MnCo2Ge (Fm-3m), -0.8% uniaxial strain along [111]
functional: MACE-MPA-0 (machine-learned potential)
energy relative to the unstrained cell: 0.800 meV/atom
uniaxial stress, positive in tension: -2.747 GPa